DFT results

* amorphous TiO2 slab with a surface OH density of 4.1 nm⁻² after a single ligand exchange between Ru(EtCp)2 and O-H* giving O-Ru(EtCp)* and HEtCp, reaction Ru(EtCp)* + H2 → RuH* + EtCpH, slab cell with a surface area of 1.46 nm²: r2SCAN+rVV10 (remark: one patch of a glass that a learned potential made; the saddle may be that of another motion) Bader charge of the reacting Ru atom at the transition state 0.83 e